Computed values

CaLi2 [Fd-3m], neutral V_Ca defect, 24-atom supercell, Li-rich conditions by PET-OMAD-S (machine-learned potential) → formation energy 0.86 eV
Be2CaAs2 [C2/m] by PET-OMat-S (machine-learned potential) → mean atomic volume 17.9 Å3/atom
PbMgC2N4 [C2/m], neutral V_C defect, 32-atom supercell by HSE06 (remark: doubtful) → cell spin magnetic moment 0.500 μB, maximum local spin moment 0.103 μB
Al2CoRu [R-3m], Zn_Co defect, 1 of 8 replaced by r²SCAN → cell length a 4.132 Å, c-axis lattice parameter 20.27 Å, average distance from the impurity site to the 14 nearest atoms 2.728 Å, volumetric strain based on volume per atom 1.211 %